DFT results

| Crystal | Symmetry | System | Method | Result |
|---|---|---|---|---|
| ZrRuRhGa | F-43m | +2.25% shear strain between [110] and [001] | HSEsol | density of states within about 0.2 eV of the Fermi level 0.035 states/eV per atom; energy relative to the unstrained cell 2.891 meV/atom; shear stress 2.754 GPa |
| Ni3Si | Pm-3m | +4.5% shear strain between [110] and [001] | optB86b-vdW | density of states within about 0.2 eV of the Fermi level 0.564 states/eV per atom; mean Fermi velocity 1.496 10⁵ m/s; energy relative to the unstrained cell 9.055 meV/atom; shear stress 6.080 GPa |